[r²SCAN+rVV10] CrSiSe3 in #148: interlayer slip barrier per unit area = 1.18 meV/Å^2, sliding energy barrier (higher value if there are two interlayer gaps) = 1.18 meV/Å^2